Simulation summary

Crystal; Case; Functional; Remark; Shortest bond length Ru-Ru [Å]; Longest bond length Ru-Ru [Å]; Bond length Ru-N (to the adsorbate) [Å]
adsorbate-free Ru (0001) facet; "surface Ru atom (bonded to 9 Ru, and to N of the adsorbate; 0.1 Å above the adsorbate-free surface's top heavy atom; one of 2 alike) beside intact adsorbed Ta(NMe2)5, 0.99 nm⁻² coverage"; r²SCAN+rVV10; at best metastable, as a reacted form is lower; 2.66; 2.77; 2.27